First-principles data

Q: What does r²SCAN+SOC give for Ru2InPb3 (space group #69) (remark: doubtful: the cell and its end members may not have kept one structure)?
A: The enthalpy of mixing ΔH_mix from the P4/mmm end members RuIn2 and RuPb2 is 17.89 meV atom⁻¹.